Ir3Ru3V2 (space group R-3m, #166) by DFT-PBEsol -> density of states N(E) averaged over approximately EF ± 0.2 eV 0.774 states/eV per atom
Pd3Ge4 (space group C2/m, #12) by mTASK -> density of states N(E) averaged over approximately EF ± 0.2 eV 0.295 states/eV per atom